When AlTeF in #2 is calculated with DD-RSH-CAM, the calculated smallest direct gap is 3.427 eV.
We ran HSE06 on chalcopyrite CdGeAs2 (biaxially strained by -3.6% in the (100) plane, cell otherwise fixed) and found that its calculated smallest direct gap is 0.894 eV. When unstrained CdGeAs2 (I-42d) is measured, the band gap is 0.53 eV.
When AlGeTaO6 in P42nm is calculated with HSE06, the calculated smallest direct gap is 3.773 eV.
We ran HSE06 on a sheet of Zr2S3Se and found that its calculated smallest direct gap is 1.707 eV and its hole mass (harmonic mean over directions) is 0.245 m_e.